HfZrO4 in P-1, Sr on Zr's site, an ordered alloy / r2SCAN / number of singly occupied orbitals in the 0 charge state 0.0 / number of singly occupied orbitals in the -1 charge state 1 / number of singly occupied orbitals in the -2 charge state 0.0